Formula; Functional; Remark; Segregation energy relative to the most stable site in bulk Rh (negative = favourable) [eV]
nitrogen grain boundary diffusion in fcc rhodium at the Σ9 (221)[1-10] symmetric tilt GB; r2SCAN meta-GGA; this method missed its lab check; -1.09